First-principles data

BaMgAsF (P4/nmm) was studied in DFT-r2SCAN, where its r2SCAN gap without the coupling equals 1.96 eV.